Computed values

crystal & space group & case & functional & remark & energy of formation [eV] \\
\hline
trigonal IrAl & P3m1 & neutral C interstitial, biaxially strained by -3% in the (0001) plane, supercell of 32 atoms, aluminum-rich & PBE & - & 1.74 \\
monoclinic InAl$_3$N$_3$P & Cm & neutral N interstitial, 24-atom supercell, referenced to the pure elements & r²SCAN & doubtful: it includes the strain energy of another functional's geometry & 1.23 \\
triclinic Ga$_5$AlP$_3$As$_3$ & P1 & neutral Al antisite on the P site (site 3 of 3), 36-atom supercell, referenced to the pure elements & MACE-MPA-0 (machine-learned potential) & - & 1.84 \\
trigonal TiMoN$_2$ & P$\bar{3}$m1 & neutral Ti vacancy, 36-atom supercell, referenced to the pure elements & LDA & - & 4.88 \\
Ca2CuO2Br2 & - & neutral Br vacancy in a sheet, 28-atom cell, from the pure elements & PBEsol & doubtful & 2.41 \\
BAl3P2As2 & P3m1 & neutral As vacancy (next to 1 Al and 3 B), 32-atom cell, from the pure elements & AM05 & doubtful: it includes the strain energy of another functional's geometry & 2.18 \\
trigonal TiSnSe$_4$ & P$\bar{3}$m1 & neutral Ti antisite on the Sn site, 24-atom supercell, referenced to the pure elements & LDA & doubtful: it includes the strain energy of another functional's geometry & -2.08 \\
tetragonal Ti$_2$CN & P4/mmm & neutral N vacancy, 32-atom supercell, referenced to the pure elements & PW91 & doubtful: it includes the strain energy of another functional's geometry & 3.24 \\
trigonal ordered Ga$_{0.5}$Al$_{0.5}$P & P3m1 & neutral P antisite on the Al site, 36-atom supercell, referenced to the pure elements & MACE-MPA-0 (machine-learned potential) & - & 2.54 \\
monoclinic ordered BeHf$_{0.25}$Ti$_{0.75}$Si & P2/m & neutral Ti vacancy (site 3 of 3), 24-atom supercell, referenced to the pure elements & MACE-MPA-0 (machine-learned potential) & - & 2.97 \\
4H-Ag & P6$_3$/mmc & neutral vacancy (site 1 of 2), 36-atom supercell, referenced to the pure elements & WC & doubtful: it includes the strain energy of another functional's geometry & 1.14 \\
S2ScSe2V & P3m1, #156 & neutral v_S (next to 3 Sc), supercell size: 24 atoms, reference: pure elements & LDA & doubtful: it includes the strain energy of another functional's geometry & 1.48 \\